barium zirconium titanium oxide (Ba2ZrTiO6) in P4mm
functional: rigid-ion Morse (force field)
volume per atom: 14 Å³ per atom

B1 strontium oxide
functional: r2SCAN+D3(BJ)
enthalpy of formation: -3.0 eV/atom
measured: formation enthalpy = -141.1 kcal/mol (NaCl type)

TiVCSn in Pmm2, at 10 gigapascals
functional: GGA-PBEsol
density of states within about 0.2 eV of the Fermi energy: 0.819 states/eV per atom

Pb2ZrSnO6 in P4/mmm, at 8 GPa
functional: TPSS
effective mass of electrons: 0.27 mₑ

CoNi3Ge2Si2 in Pm
functional: LDA
density of states within about 0.2 eV of the Fermi energy: 0.309 states/eV per atom

EuPd2Sn2 in P4/nmm, +0.75% biaxial strain in the (100) plane
functional: PET-OMat-S (machine-learned potential)
volume per atom: 23 Å³ per atom

PdPt2Te3 in Cmc21
functional: r²SCAN
computed bandgap energy: 0.0 eV

indium gallium telluride (InGaTe2) in P-6m2
functional: PBE+D3(BJ)
second-order elastic constant C33: 33.93 GPa
second-order elastic constant C44: 12.41 GPa